Simulation summary

Calculations on interstitial Co in amorphous Ga$_{2}$O$_{3}$ (q = +3, E$_{F}$ = E$_{g}$/2 above the VBM, average of the lowest-energy sites of all cells) with r2SCAN (remark: not checked against measurements; a learned potential made the glass) yield a heat of solution relative to bulk Co of -0.79 eV and a solution energy relative to an isolated Co atom of -5.42 eV.
Calculations on interstitial He in MoN (Pnma) (most stable site, He next to 4 N and 3 Mo, He taken from He gas) with r2SCAN (remark: not checked against measurements; the defect's cell may have distorted, which slightly raises its energy) yield a heat of solution without zero-point correction of 4.19 eV and a heat of solution with zero-point correction of 4.35 eV.
Calculations on a calcium-for-silicon substitution in rhodium silicide (RhSi) (Pnma, #62) (element-rich limits at μ$_{i}$ = μ$_{i}$(pure element) or where a vacancy formation energy reaches zero, other compounds neglected) with r2SCAN (remark: not checked against measurements) yield a heat of solution of bulk calcium at the Rh-rich limit of 0.96 eV and a heat of solution of bulk calcium at the Si-rich limit of 2.66 eV.
Calculations on a single W atom inserted into an organosilicate glass network (SiCOH) with a 2:3 ratio of methyl groups to Si atoms (q = +1, E$_{F}$ = E$_{g}$/2 above the VBM, average of the lowest-energy sites of all cells) with DD-PBE0 on r²SCAN geometries (remark: not checked against measurements; the glass is a bond-switching model; this method may prefer other sites) yield a solution energy relative to an isolated W atom of -2.20 eV.
With r²SCAN+rVV10 on rescaled r²SCAN geometries, we obtain for Br at a vacancy trap on the Ta sublattice of tantalum mononitride (TaN) (P-62m, #189) (most favorable of the nonequivalent Ta sites, Br surrounded by 6 N and 1 Ta, counting the cost of creating the vacancy, chemical potentials of Br from gaseous Br$_{2}$ and of Ta from its elemental phase) (remark: not checked against measurements) a heat of solution without zero-point correction of 7.16 eV and an E$_{sol}$ incl. r2SCAN ZPE of 7.19 eV.
With r²SCAN+rVV10, we obtain for one triplet O2 molecule in SiOₓ glass (x = 1.75, simulated as Si$_{40}$O$_{70}$) (most favorable site in one cell, center to nearest glass atom 3.24 Å before insertion, shortest contact after insertion 3.17 Å for O–O) (remark: not checked against measurements; the glass is a bond-switching model; the search can miss sites where the gas takes an electron or reacts) a dissolution energy (referenced to the free gas, negative if favorable) of -0.31 eV and a ZPE correction to the solution energy of 0.01 eV.
Calculations on one NH3 molecule in amorphous SiOₓ with x = 1.5 (modelled as Si44O66) (at one cell's lowest site, centred 2.34 Å from the nearest atom of the undisturbed glass, closest contact N to Si 2.04 Å) with r²SCAN+rVV10 (remark: not checked against measurements; the glass is a bond-switching model) yield a dissolution energy (referenced to the free gas, negative if favorable) of -0.68 eV and a ZPE correction to the solution energy of 0.16 eV.
Calculations on a palladium-for-tantalum substitution in tantalum monocarbide (TaC) (Fm-3m, #225) with optB86b-vdW on r²SCAN geometries (remark: not checked against measurements) yield a Pd impurity formation energy, referenced to bulk Pd and bulk Ta of 4.69 eV.
Calculations on a nickel-for-iridium substitution in Al1 Ir1 (Pm-3m, #221) with RPBE on r²SCAN geometries (remark: not checked against measurements; may not be converged with the cell's size) yield a Ni impurity formation energy, referenced to bulk Ni and bulk Ir of 0.54 eV.
With r²SCAN+rVV10 on r²SCAN geometries, we obtain for atomic Ni incorporated interstitially in silicon-rich a-SiN:H ([H] = 13 at.%) (q = -1, E$_{F}$ = E$_{g}$/2 above the VBM, average of the lowest-energy sites of all cells) (remark: not checked against measurements; the glass is a bond-switching model; charge or spin leaves the guest in some cells) a heat of solution relative to bulk Ni of 1.33 eV and a solution energy relative to an isolated Ni atom of -3.52 eV.
With r²SCAN on r²SCAN+rVV10 geometries, we obtain for one triplet O2 molecule in glassy Na$_{2}$Si$_{2}$O$_{5}$ (lowest-energy solute site in one amorphous cell, centred 2.54 Å from the nearest atom of the solute-free host, minimum solute–host separation r(O–Na) = 2.42 Å) (remark: not checked against measurements; a learned potential made the glass; the search can miss sites where the gas takes an electron or reacts) a dissolution energy (referenced to the free gas, negative if favorable) of 0.12 eV.
With r2SCAN, we obtain for Si on Au's site in AuAl2 (Fm-3m) (rich limits set by the pure elements or spontaneous vacancies, ignoring other compounds) (remark: not checked against measurements) a heat of solution of bulk silicon at the Au-rich limit of 1.39 eV and a heat of solution of bulk silicon at the Al-rich limit of -0.07 eV.
With optB86b-vdW on r²SCAN geometries, we obtain for a substitutional iridium dopant in ruthenium metal (Ru) (P6$_{3}$/mmc, #194) (remark: not checked against measurements) a heat of solution of Ir from bulk iridium of -0.25 eV.
Calculations on an antimony-for-nitrogen substitution in C1 N1 Ti2 (I4$_{1}$/amd, #141) (alloy with ordered site occupancies) with r2SCAN (remark: not checked against measurements) yield a dissolution energy of Sb with bulk Sb and N$_{2}$ as reference states of 10.08 eV.
Calculations on a scandium-for-tantalum substitution in N3 Ta4 (I4/mmm, #139) (NaCl-type lattice with ordered vacancies, most favourable of the nonequivalent sites) with PBEsol on r²SCAN geometries (remark: not checked against measurements) yield a Sc impurity formation energy, referenced to bulk Sc and bulk Ta of -1.81 eV.
Calculations on an extra Rh atom in amorphous Ga2O3 (charge 0, mean over cells' lowest sites) with r2SCAN (remark: not checked against measurements; a learned potential made the glass; charge or spin leaves the guest in some cells) yield a heat of solution relative to bulk Rh of 1.85 eV and a solution energy relative to an isolated Rh atom of -3.55 eV.
With RPBE on rescaled r²SCAN geometries, we obtain for Ar at a vacancy trap on the Si sublattice of zirconium disilicide (ZrSi$_{2}$) (Cmcm, #63) (lowest of the distinct Si sites, Ar neighbours 12×Si and 4×Zr, vacancy formation energy included, references: Ar gas and elemental Si for the removed atom) (remark: not checked against measurements) a heat of solution without zero-point correction of 5.73 eV and an E$_{sol}$ incl. r2SCAN ZPE of 5.76 eV.
Calculations on a rhodium-for-ruthenium substitution in Al3 Ru2 (I4/mmm, #139) (element-rich limits at μ$_{i}$ = μ$_{i}$(pure element) or where a vacancy formation energy reaches zero, other compounds neglected) with r2SCAN (remark: not checked against measurements) yield a heat of solution of bulk rhodium at the Ru-rich limit of -0.80 eV and a heat of solution of bulk rhodium at the Al-rich limit of -2.72 eV.
Calculations on nickel at an interstitial site in titanium monosilicide (TiSi) (Pnma, #62) with RPBE on r²SCAN geometries (remark: not checked against measurements) yield a heat of solution of Ni from bulk nickel of 1.37 eV.
Calculations on an extra Mo atom in amorphous MgSiO3 (charge 0, mean over cells' lowest sites) with r2SCAN (remark: not checked against measurements; a learned potential made the glass) yield a heat of solution relative to bulk Mo of 4.04 eV and a solution energy relative to an isolated Mo atom of -1.57 eV.
With HSE06 on r²SCAN geometries, we obtain for an extra Ta atom in hydrogenated amorphous silicon carbonitride (SiCN:H) with 39% H (charge 0, mean over cells' lowest sites) (remark: not checked against measurements; the glass is a bond-switching model) a solution energy relative to an isolated Ta atom of -5.31 eV.
With r2SCAN, we obtain for P at a vacancy trap on the Ti sublattice of dititanium nitride (Ti$_{2}$N) (P4$_{2}$/mnm, #136) (P at Ti vacancy, 5 Ti and 1 N neighbours, host N displaced off lattice sites, vacancy formation included, P from PH$_{3}$ releasing H$_{2}$, elemental Ti reference) (remark: not checked against measurements) a heat of solution without zero-point correction of 3.08 eV and a heat of solution with zero-point correction of 2.90 eV.
With r2SCAN, we obtain for an interstitial Sr atom in a-SiC:H with 42% H (in the 0 charge state, mean over the most stable site of each cell) (remark: not checked against measurements; the glass is a bond-switching model) a heat of solution relative to bulk Sr of -0.41 eV and a solution energy relative to an isolated Sr atom of -2.24 eV.
Calculations on an extra Ag atom in amorphous SiO$_{2}$ with one OH group per six Si (q = -1, E$_{F}$ = E$_{g}$/2 above the VBM, average of the lowest-energy sites of all cells) with HSE06 on r²SCAN geometries (remark: not checked against measurements; the glass is a bond-switching model) yield a solution energy relative to an isolated Ag atom of 1.53 eV.